First-principles data

GFN1-xTB (tight binding) run on WMoS2Se2, sheet, +2.25% biaxial strain in its plane finished: calculated smallest direct gap = 1.420 eV